[PBEsol] K2TaNbO6 [R3m]: effective mass of electrons = 0.49 m_e